Calculated properties

Compound & Space group & Method & Lattice parameter a [Å] & Unit-cell edge length c [Å] & Crystal density [g cm⁻³] & Average nearest-neighbor distance [Å] \\
\hline
Mg₂PBr & P3m1, no. 156 & PBE & 3.986 & 6.798 & 2.831 & 2.585 \\